When Ge13C (No. 119) (-2% equibiaxial strain in (001)) is calculated with HISS (remark: doubtful), the computed band gap is 0.3 eV. We ran HISS on NiCu5 (No. 10) and found that its computed band gap is 0.0 eV. We ran ωB97X on CuAlCOCl4 (No. 2) (-1% axial strain in the [100] direction) (remark: doubtful: the cell may not be fully relaxed) and found that its computed band gap is 10.8 eV. We ran DFT (PBEsol) on LiHg2BSe4 (No. 82) (+1.5% equibiaxial strain in (001)) and found that its computed band gap is 0.7 eV. We ran evGW0@r²SCAN on Sr2Sc2O5 (C2/m) (at 2.5 GPa) and found that its computed band gap is 5.5 eV. When Mn2InGa (No. 123) (cell parameters taken from Ti2InGa) is calculated with HSE06 hybrid DFT, the computed band gap is 0.0 eV. We ran HSE06 hybrid DFT on BaPtIrGe2 (I-4m2) and found that its computed band gap is 0.0 eV. When Fe2CoSn3 (No. 65) is calculated with HSE06 hybrid DFT, the computed band gap is 0.0 eV. We ran mBEEF on RbNa2H3 (No. 71) (+1.5% [001] uniaxial strain, lateral dimensions fixed) and found that its computed band gap is 3.8 eV. We ran r²SCAN+rVV10+SOC on La2YTl3Se6 (No. 12) and found that its computed band gap is 1.7 eV. When Ba2N2F (No. 15) (-1% equibiaxial strain in (001)) is calculated with HSE06 hybrid DFT (remark: doubtful: a missing or small moment may come from starting with too little spin, or none), the computed band gap is 0.0 eV. When BaBePH (No. 156) is calculated with HSE06 hybrid DFT, the computed band gap is 2.1 eV. When Ag3TiRh4 (No. 123) is calculated with DFT-LDA, the computed band gap is 0.0 eV. We ran GW (G0W0@r²SCAN) on NaBiSSe (No. 160) and found that its computed band gap is 2.1 eV. We ran HSE06 hybrid DFT on B2Al4P5As (No. 156) and found that its computed band gap is 1.3 eV. We ran AM05 on Ti2VGe6 (No. 21) and found that its computed band gap is 0.0 eV. When CaZnGeS4 (I-4) is calculated with DD-RSH-CAM, the computed band gap is 3.7 eV. When CsCaCuSe2 (Cmme) is calculated with r2SCAN meta-GGA, the computed band gap is 2.5 eV. We ran HSE06 hybrid DFT on wurtzite BeO (+2% equibiaxial strain in (10-10)) and found that its computed band gap is 9.2 eV. Experiment gives unstrained BeO (P63mc) a band gap of 10.6 eV. We ran WC on KTlI2 (No. 160) and found that its computed band gap is 2.8 eV. We ran HSE06 hybrid DFT on Ge2Bi2S5 (R3m) and found that its computed band gap is 0.2 eV. We ran r²SCANh on Cs2NaAuO (No. 123) and found that its computed band gap is 1.6 eV. When Ga4Al3P3Sb4 (R3m) (+2.25% shear strain between [0001] and [1-100]) is calculated with r2SCAN meta-GGA, the computed band gap is 0.0 eV. When LiCd2AlSe4 (No. 82) (2 GPa) is calculated with DFT (PBEsol), the computed band gap is 1.8 eV. We ran SCAN+rVV10 on RuGa2 (Fddd) (+2.25% biaxial strain in the (001) plane) and found that its computed band gap is 0.5 eV. Measurements on unstrained RuGa2 (Fddd) find a band gap of 0.42 eV. When Sr2PdH4 (No. 139) is calculated with DFT (PBEsol), the computed band gap is 1.0 eV. When Li2Tl2STe3 (C2) (+0.5% biaxial strain in the (001) plane) is calculated with GW (G0W0@r²SCAN), the computed band gap is 1.5 eV. When AlB2P2As (No. 119) (-1.5% equibiaxial strain in (100)) is calculated with TASK, the computed band gap is 0.9 eV. When InGa3As4 (No. 38) is calculated with r²SCAN0, the computed band gap is 1.8 eV. As measured, In0.25Ga0.75As (alloy, F-43m) has a band gap of 1.18 eV (film, strained on GaAs, optical measurement). We ran HSE06 hybrid DFT on La4P3Se (No. 139) and found that its computed band gap is 0.0 eV. We ran HSE06 hybrid DFT on Na2MoOF5 (No. 107) and found that its computed band gap is 3.6 eV. When Zn2SeTe (No. 160) (+1% equibiaxial strain in (0001)) is calculated with DFT (PBEsol), the computed band gap is 0.5 eV. Experimentally, unstrained ZnSe0.5Te0.5 (alloy, F-43m) has a band gap of 2.3 eV.